Computed values

- Ir(111) with a quarter monolayer of O adsorbed at fcc hollows in a (2×2) pattern, surface Ir atom (bonded to H and 9 Ir; 1.2 Å below the adsorbate-free surface's top heavy atom; one of 2 alike) beside intact adsorbed HfCp(NMe2)3, adsorption density 0.98 nm⁻²: r²SCAN ΔSCF on r²SCAN+rVV10 geometries (remark: its lab check passed, but had no case like this) Ir 4f7/2 BE (vs. E_F, one-point calibration to experiment) 60.37 eV, ΔE_B(Ir 4f7/2) relative to the substrate line -0.44 eV, initial-state component of the Ir 4f7/2 binding energy shift with respect to the substrate line -0.53 eV, final-state (screening) contribution to the Ir 4f7/2 binding energy shift from the substrate line 0.09 eV